Crystal & Case & Method & Remark & ¹⁷O C_Q [MHz] \\
\hline
InGaZnO₄ quenched into the amorphous state at 3 K ps⁻¹ & O atom (bonded to 1 In and 3 Ga; 2.55 Å from the defect) at an O vacancy holding two H (charge 0; as two H on metals; the missing O was bonded to 3 In and 1 Zn; nearest metals Zn at 1.9 Å, In at 2.2 Å, In at 2.2 Å, In at 2.3 Å and Ga at 3.1 Å) & HSE06 on r²SCAN geometries & such values missed their lab check; a learned potential made the glass & 2.56 \\